1. InGaZnO4 in a low-density amorphous state at 5.24 g/cm³, O atom (neighbours Zn at 1.98 Å (which has 4 O), Zn at 2.04 Å (4 O), In at 2.16 Å (4 O), In at 2.17 Å (5 O); 3.47 Å from the defect) at an O vacancy holding one H (charge -1; as H on metal; the missing O was bonded to 1 In, 1 Ga and 1 Zn; nearest metals Ga at 1.7 Å, Zn at 1.9 Å, Zn at 2.9 Å, In at 3.2 Å and In at 3.6 Å): HSE06 on r2SCAN geometries (remark: such values missed their lab check; a learned potential made the glass; it may ionize in a larger cell; metals trap two of the electrons, and in HSE06 such forms are almost never as stable as charge +1) quadrupole coupling C_Q of ¹⁷O 2.69 MHz, field-gradient asymmetry η 0.65
2. free-standing (110) film of 10 cation layers cut from zinc blende (F-43m) AlN, 2×2 slab with H2O adsorbed on both sides, 3 per 54 Å² on each, indexed to a 4.4 × 4.4 × 4.4 Å cell: one-shot HSE06 on r2SCAN+rVV10 orbitals and geometries (remark: this method missed its lab check; sensitive to the arrangement of H; the k-mesh can miss a band edge) ionisation energy (from the bulk band edge, mean of both faces) 7.07 eV
3. wurtzite gallium nitride, oxygen-for-nitrogen substitution neighboring a tin-for-gallium substitution, charge 0, atom: O with 3 Ga at 1.89 to 1.91 Å, part of the defect: PBEsol ΔSCF on r2SCAN geometries (remark: such values missed their lab check) core-level O 1s binding-energy shift (relative to O on N's site at charge +1) -1.87 eV
4. elementary step Ir(acac)2* + H* → Ir(acac)* + acacH* over Ir(211), Hacac: acetylacetone (enol), acac: acetylacetonate: rev-vdW-DF2 (remark: this method missed its lab check; the path may rise further; a lower path, on which other bonds change too, may exist; the barrier may be far too high, as the path may not begin at the reactant's lowest pose; only an estimate, as no saddle converged) activation barrier from the separately adsorbed reactants 2.08 eV